## wurtzite Al0.67Sc0.33N with 8.33% B on the cation sublattice, (0001)-oriented film at -2% epitaxial strain, biaxial, one Al28Sc16B4N48 special quasirandom structure, uniform switching through the hexagonal layered (h-BN-type) phase
r2SCAN+rVV10 results
spontaneous polarisation along c, taken as half the switched charge: 111.8 μC/cm²
mean anion displacement relative to the cations: 1.038 angstrom
Z* of an anion averaged over its travel: -2.97 e

## 2H-MoS2 (P63/mmc), Br on S's site
r2SCAN+rVV10 with HSE06 band edges results
remark: this method missed its lab check
upper limit of the stable charge-state range: 1 e

## the gas-phase ion-pair formation e⁻ + ZnMe(NEt2) → ZnMe⁻ + NEt2⁺ (rearranged) + e⁻
ωB97M-V//ωB97X-D3(BJ) results
remark: not checked against measurements
reaction threshold energy from thermochemistry at 0 K: 7.34 eV

## initial complex of RuOF4 with AlCl3 on the gas-phase ligand-exchange pathway to RuOClF3 + AlCl2F, total electron spin 0
ωB97X-D3(BJ) results
Al-F internuclear distance for the bond formed in going from reactants to products: 1.87 angstrom
Mayer bond order of the new Al–F bond made by the reaction: 0.46

## surface dissociation step SiF2I* + * → SiF2* + I* on Ni/Si-terminated NiSi(111)
r2SCAN+rVV10//rev-vdW-DF2 results
remark: not checked against measurements
reaction energy for separately adsorbed reactants and products: -0.59 eV

## CoH(PF3)4(ads) on Co(0001)
optB88-vdW//rev-vdW-DF2 results
remark: the same calculation in rev-vdW-DF2 missed its lab check
adsorption energy ΔE_ads (exothermic negative): -0.78 eV
formation energy referenced to solid Co and gas-phase HF, PH3 and H2: -8.98 eV

## the reaction TiCpCl2* + AlH3Cl* → TiHCpCl2* + AlH2Cl* on Al-terminated γ-TiAl(110)
harmonic transition-state theory on RPBE//rev-vdW-DF2 results
remark: a bond is so stretched that an adsorbate may be little more than its pieces; may include the slab's own magnetism; the barrier may be far too high, as the path may not begin at the reactant's lowest pose; further bonds break past the saddle
log10 of the backward rate constant in site⁻¹ s⁻¹ at 300 °C and unit coverages: 7.4

## the reaction CH3NC(CH3)O* → CH3C(O)NCH2* + H* on Ir(111)
harmonic transition-state theory on optB88-vdW//rev-vdW-DF2 results
remark: the same calculation in rev-vdW-DF2 missed its lab check on barriers
log10 k_fwd (s⁻¹) at 200 °C: 3.7
log10 k_fwd (s⁻¹) at 300 °C: 5.2
log10 k_fwd (s⁻¹) at 400 °C: 6.3
log10 of the backward rate constant in site⁻¹ s⁻¹ at 300 °C and unit coverages: 4.9

## gaseous MoBr2(CO), name: dibromo(carbonyl)molybdenum
B2GP-PLYP-D3(BJ)//ωB97X-D3(BJ) results
triplet–quintet electronic energy gap, E(triplet) − E(quintet): 0.00 eV

## 180° wall between polar domains on the (10-10) plane of wurtzite AlN, (10-10) inversion domain boundary, IDB* structure, ε_xx = ε_yy = +5% with z ∥ c
r2SCAN meta-GGA results
remark: not checked against measurements
DW energy: 189.1 mJ/m²
domain-wall migration barrier per unit area: 304.6 mJ/m²
ΔP across the domain wall: 223.0 μC/cm²

## the gas-phase dissociative ionization e⁻ + AlCl(OMe) → AlCl + OCH3⁺ (rearranged) + 2 e⁻
ωB97M-V//ωB97X-D3(BJ) results
remark: not checked against measurements
reaction threshold energy from thermochemistry at 0 K: 9.75 eV

## isolated neutral B–Hg diatomic system, most stable electronic state found, E = 0 for the dissociated atoms
scalar-relativistic r2SCAN results
remark: not checked against measurements
E_int at R = 1.1 Å: 31.94 eV
E_int at R = 1.2 Å: 20.31 eV
E_int at R = 1.3 Å: 12.83 eV
E_int at R = 1.4 Å: 7.944 eV
E_int at R = 1.5 Å: 4.747 eV
E_int at R = 1.6 Å: 2.666 eV